We ran DFT (r2SCAN) on the potassium tin antimonide KSnSb in P6_3mc and found that its ρ_calc is 4.21 g/cm3, its ΔE vs. competing phases is -43 meV per atom and its atomization energy per atom is 2.66 eV/atom.

We ran spin-polarised G0W0 from HSE06 on cubic RbNiF3 and found that its E(lowest unoccupied d) − E_CBM (G₀W₀/HSE06) is 0.00 eV.

We ran DFT (r2SCAN) on the zirconium aluminum boride ZrAlB in Cmcm and found that its ρ_calc is 4.94 g/cm3, its ΔE vs. competing phases is 231 meV per atom, its atomization energy per atom is 5.76 eV/atom and its electronic density of states at the Fermi level N(EF) is 0.47 per eV per atom.

We ran r2SCAN+rVV10 on Tl3VSe4 in I-43m and found that its shear modulus μ is 9 GPa and its Young's modulus E is 24 GPa.

When the scandium beryllium silicide Sc5Be6Si6 in P-31m is calculated with DFT (PBE), the average volume per atom is 15.0 Å³ per atom.

When BaCdSnTe4 in I-4 is calculated with DFT (r2SCAN), the ρ_calc is 5.29 g/cm3, the ΔE vs. competing phases is 28 meV per atom and the atomization energy per atom is 3.05 eV/atom.

When the barium lanthanum oxide BaLa2O4 in Cmcm is calculated with DFT (r2SCAN), the average volume per atom is 18.4 Å³ per atom.

When the potassium lithium tungsten chloride KLiWCl6 in Pmmm (transition: Néel) is calculated with r2SCAN+rVV10 fit to orders, the θCW (fit to energies of magnetic configurations) is -396 K.

When intermetallic Rh2PtGa in I4/mcm is calculated with DFT (r2SCAN), the average volume per atom is 14.2 Å³ per atom.

We ran DFT (r2SCAN) on the lanthanum molybdenum oxide LaMoO3 in R-3c and found that its ρ_calc is 7.16 g/cm3, its ΔE vs. competing phases is 98 meV per atom and its atomization energy per atom is 6.40 eV/atom.

We ran DFT (r2SCAN) on Cr2MoTe6 in P3m1 and found that its ρ_calc is 6.42 g/cm3, its ΔE vs. competing phases is 36 meV per atom, its atomization energy per atom is 3.24 eV/atom and its electronic density of states at the Fermi level N(EF) is 0.31 per eV per atom.

When KSn2I5 in I4/mcm is calculated with r2SCAN+rVV10, the computed minimum direct band gap is 1.68 eV.